compound, case, functional, remark, result
bare Ru(0001), "tetrakis(dimethylamido)hafnium adsorbed on a full inhibitor layer of thiophene (bound by thiophene → C4H4S*; 2.5 per nm²), 1.57 nm² cell, gas at 10 Pa", transition-state theory on optB88-vdW//r²SCAN+rVV10, not checked against measurements; with estimated vibrations, "log10 of the equilibrium fractional coverage by the intact molecule, ignoring reactions (250 °C) -8.2"
bare amorphous HfO2, "HfCl4 adsorbed on a full inhibitor layer of (dimethylamino)trimethylsilane (bound by SiMe3(NMe2) → SiC3H9* + C2H6N*; 0.8 per nm²), 1.19 nm² cell, gas at 10 Pa", transition-state theory on r²SCAN+rVV10, not checked against measurements; one patch of a glass that a learned potential made; with estimated vibrations, "log10 of the equilibrium fractional coverage by the intact molecule, ignoring reactions (250 °C) 0.0"
a-SiO2 with a surface OH coverage of 4.1 per nm², "HfCl4 adsorbed on a full inhibitor layer of pivalic acid (bound by tBuCOOH + OH* → C5H9O2* + H2O; 2.8 per nm²), supercell area 1.45 nm², p_gas = 10 Pa", transition-state theory on HSE06-D3(BJ)//r²SCAN+rVV10, not checked against measurements; one patch of a glass that a learned potential made; the slab has a lower form; with estimated vibrations, "log10 of the equilibrium fractional coverage by the intact molecule, ignoring reactions (250 °C) -2.6"
bare (110) face of tungsten, "Mo(CO)6 adsorbed on a full inhibitor layer of octylphosphonic acid (bound by OctPO3H2 → PC8H18O3* + ½ H2; 5.4 per nm²), supercell area 1.48 nm², p_gas = 10 Pa", transition-state theory on r²SCAN+rVV10, not checked against measurements; with estimated vibrations, "log10 of the equilibrium fractional coverage by the intact molecule, ignoring reactions (250 °C) -8.4"
β-Si3N4(0001) surface terminated with 6.0 OH nm⁻² and 6.0 NH nm⁻², "methoxo(methyl)bis(methylcyclopentadienyl)hafnium adsorbed, supercell area 1.50 nm², p_gas = 10 Pa", transition-state theory on rev-vdW-DF2//r²SCAN+rVV10, not checked against measurements; the slab has a lower form, "log10 of the equilibrium fractional coverage by the intact molecule, ignoring reactions (250 °C) -7.2"
bare (110) face of molybdenum, "MoO2Cl2 adsorbed on a full inhibitor layer of acetylacetone (enol) (bound by Hacac → C5H7O2* + ½ H2; 3.3 per nm²), less one molecule per cell,, supercell area 1.54 nm², p_gas = 10 Pa", transition-state theory on r²SCAN+rVV10, not checked against measurements; with estimated vibrations, "log10 of the equilibrium fractional coverage by the intact molecule, ignoring reactions (400 °C) 0.0"
bare TiN(100) surface, "MoO2Cl2 adsorbed on a full inhibitor layer of benzenethiol (bound by PhSH → C6H5S* + ½ H2; 2.8 per nm²), less one molecule per cell,, supercell area 1.78 nm², p_gas = 10 Pa", transition-state theory on r²SCAN+rVV10, not checked against measurements; its electronic state is in doubt; with estimated vibrations, "log10 of the equilibrium fractional coverage by the intact molecule, ignoring reactions (400 °C) 0.0"
amorphous Al2O3 with 7.2 OH per nm², "bis(cyclopentadienyl)dihydridomolybdenum adsorbed, 1.11 nm² cell, gas at 10 Pa", transition-state theory on rev-vdW-DF2//r²SCAN+rVV10, not checked against measurements; one patch of a glass that a learned potential made; the slab has a lower form, "log10 of the equilibrium fractional coverage by the intact molecule, ignoring reactions (250 °C) -4.7"
bare (111) face of copper, "tricarbonyl(trimethylenemethane)ruthenium adsorbed on a full inhibitor layer of methanethiol (bound by MeSH → CH3S* + ½ H2; 6.1 per nm²), less one molecule per cell,, supercell area 1.48 nm², p_gas = 10 Pa", transition-state theory on r²SCAN+rVV10, not checked against measurements; with estimated vibrations, "log10 of the equilibrium fractional coverage by the intact molecule, ignoring reactions (250 °C) -6.6"